- perovskite SrTiO3 with 1 Sr substituting for Ti and 1 O vacancy per 8 formula units, fully optimized lattice, most stable atomic arrangement found: HSE06 on r²SCAN+rVV10 geometries (remark: not checked against measurements) energy relative to 0.875 perovskite SrTiO3 + 0.25 rock-salt SrO 350.9 meV per formula unit